r²SCAN predicts that NaGeP (space group P6_3mc) has a formation energy per atom of -0.37 eV per atom.

r²SCAN gives AlMoTi2 (space group Fm-3m) a formation energy per atom of -0.36 eV per atom.

r²SCAN predicts that Pt2Ir2Sr4CN3 (space group Fmmm) has a formation energy per atom of -0.70 eV per atom.

MS2 predicts that MgNb2B6 (space group P6/mmm) (remark: doubtful: it includes the strain energy of another functional's geometry) has a formation energy per atom of -0.59 eV per atom.

PET-OMAD-S (machine-learned potential) gives SnAg (space group Pmma) a formation energy per atom of 0.04 eV per atom.

MS2 predicts that PbCdSe2 (space group P4/mmm) has a formation energy per atom of -0.44 eV per atom.

r2SCAN+SOC gives SnAl2ZnAs4 (space group I-42m) a formation energy per atom of -0.44 eV per atom.

PBEsol gives MgPb3S2Se2 (space group R-3m) a formation energy per atom of -0.72 eV per atom.

PBEsol predicts that InGaAs2 (space group I-42d) has a formation energy per atom of -0.25 eV per atom.

optB88-vdW gives Y2Pd2PBiO2 (space group P4mm) (remark: doubtful: it includes the strain energy of another functional's geometry) a formation energy per atom of -1.92 eV per atom.

LDA predicts that ZrGeS3Se (space group Cmc21) has a formation energy per atom of -1.10 eV per atom.

vdW-DF-cx gives Zr2Hf2Se3S2Te3 (space group Pm) (remark: doubtful: it includes the strain energy of another functional's geometry) a formation energy per atom of -1.24 eV per atom.

HSE06 gives RhZrLu2 (space group P4/mmm) a formation energy per atom of -0.48 eV per atom.

r2SCAN+SOC gives Ca3Au2 (space group P-3m1) a formation energy per atom of -0.71 eV per atom.

HSE06 predicts that AgPt4Pd4 (space group I4/mmm) has a formation energy per atom of -0.04 eV per atom.

PET-MAD-S 1.6 (machine-learned potential) predicts that V2NbSi6 (space group C222) has a formation energy per atom of -0.46 eV per atom.

PBEsol gives Zn4S3Se (space group I4/mmm) a formation energy per atom of -0.51 eV per atom.

PET-OMAD-S (machine-learned potential) gives InGa3P2Bi2 (space group P-4m2) a formation energy per atom of -0.06 eV per atom.

HSE06 predicts that CuMnCa3O5 (space group Imm2) has a formation energy per atom of -2.25 eV per atom.

r²SCAN predicts that TaMgN2 (space group I4_1/amd) has a formation energy per atom of -1.29 eV per atom.

rev-vdW-DF2 predicts that AlPdCuZr (space group F-43m) (remark: doubtful: it includes the strain energy of another functional's geometry) has a formation energy per atom of -0.60 eV per atom.

LDA predicts that Sn2Cu2Zr (space group I4/mmm) has a formation energy per atom of -0.08 eV per atom.

PBEsol gives TaLaPb2O6 (space group R-3) a formation energy per atom of -2.35 eV per atom.

PBEsol gives AuPtCuMn (space group Pmmm) a formation energy per atom of -0.15 eV per atom.